{"formula": "FeB-type manganese monoboride", "xc": "GGA-PBE", "near-Fermi-level density of states (DOS, window half-width ≈ 0.2 eV) [states/eV per atom]": 0.496, "spin polarisation near the Fermi level [%]": 27.66, "highest spin moment of any atom [μ_B]": 1.938}
{"formula": "Y-Au compound Y3Au2", "sg": "#127", "case": "(1 0 0) surface, 8.0 Å slab", "xc": "DFT-LDA", "near-Fermi-level density of states (DOS, window half-width ≈ 0.2 eV) [states/eV per atom]": 1.143}
{"formula": "Ta3Ge2Si4", "case": "slab model of the (001) surface, thickness ≈ 13 Å, indexed as {0001} in the underlying hexagonal cell, Sn substituted for the outermost Si", "xc": "GGA-PBEsol", "near-Fermi-level density of states (DOS, window half-width ≈ 0.2 eV) [states/eV per atom]": 0.629}
{"formula": "hafnium platinum silicide (HfPtSi2)", "sg": "#31", "xc": "WC", "near-Fermi-level density of states (DOS, window half-width ≈ 0.2 eV) [states/eV per atom]": 0.301}
{"formula": "NbSSe", "sg": "#160", "case": "isolated sheet, number of layers: 3", "xc": "GGA-PBE", "near-Fermi-level density of states (DOS, window half-width ≈ 0.2 eV) [states/eV per atom]": 0.889}
{"formula": "Co-Fe compound CoFe", "sg": "#67", "case": "(0 0 1) surface, 7.9 Å slab", "xc": "GGA-PBEsol", "near-Fermi-level density of states (DOS, window half-width ≈ 0.2 eV) [states/eV per atom]": 1.385, "spin polarisation near the Fermi level [%]": -72.60, "highest spin moment of any atom [μ_B]": 2.578}
{"formula": "Pt-Sn compound PtSn4", "sg": "#68", "xc": "r²SCAN", "remark": "doubtful", "near-Fermi-level density of states (DOS, window half-width ≈ 0.2 eV) [states/eV per atom]": 0.269}
{"formula": "L12 Fe3Pt", "sg": "Pm-3m", "case": "(111) surface, 6.4 Å film", "xc": "PW91", "near-Fermi-level density of states (DOS, window half-width ≈ 0.2 eV) [states/eV per atom]": 1.266, "spin polarisation near the Fermi level [%]": -66.37, "highest spin moment of any atom [μ_B]": 2.918}
{"formula": "tantalum niobium germanide (Ta2NbGe6)", "sg": "#21", "xc": "GGA-PBEsol", "near-Fermi-level density of states (DOS, window half-width ≈ 0.2 eV) [states/eV per atom]": 0.388, "G_VRH [GPa]": 118.5, "E_Hill [GPa]": 287.1}
{"formula": "tin copper oxide (SnCuO2)", "sg": "#99", "case": "isolated sheet, number of layers: 4", "xc": "PBE+D3(BJ)", "near-Fermi-level density of states (DOS, window half-width ≈ 0.2 eV) [states/eV per atom]": 0.329}
{"formula": "4Hb-tantalum(IV) selenide", "sg": "#194", "case": "isolated sheet, number of layers: 4", "xc": "PBE+D3(BJ)", "near-Fermi-level density of states (DOS, window half-width ≈ 0.2 eV) [states/eV per atom]": 0.624}
{"formula": "FePd (iron palladium)", "sg": "#187", "case": "(11-20) surface, 6.8 Å slab", "xc": "GGA-PBE", "near-Fermi-level density of states (DOS, window half-width ≈ 0.2 eV) [states/eV per atom]": 0.933, "spin polarisation near the Fermi level [%]": -62.33, "highest spin moment of any atom [μ_B]": 3.086}